{"formula": "BaMg2", "sg": "P63/mmc", "xc": "DFT (r2SCAN)", "a [Å]": 6.675, "lattice parameter c [Å]": 10.558, "lab value": "a = 6.64, c = 10.66 Å (C14)"}
{"formula": "MgO in the rock-salt structure with Ca occupying 1 of the 16 Mg sites in the cell", "case": "stress-free, space group Im-3m, pseudocubic axes a ≤ b ≤ c", "xc": "r2SCAN+rVV10", "remark": "not checked against measurements", "a [Å]": 4.233, "cell length b [Å]": 4.233, "lattice parameter c [Å]": 4.233, "cell volume divided by the number of formula units [Å^3]": 18.96}
{"formula": "K", "sg": "Cmcm", "case": "lattice parameters a < b < c", "xc": "DFT (r2SCAN)", "remark": "in the main functional it relaxed into a higher symmetry", "a [Å]": 4.773, "b-axis length [Å]": 8.264, "lattice parameter c [Å]": 15.588}
{"formula": "ZnO in the flat-layer P6_3/mmc-type hexagonal structure (planarity imposed), 16.7% of cation sites occupied by Mg", "case": "-3% biaxial strain relative to the wurtzite phase's (0001) plane, one Zn40Mg8O48 SQS cell", "xc": "DFT (PBEsol)", "remark": "not checked against measurements", "lattice constant a [Å]": 3.139, "lattice constant c [Å]": 5.540}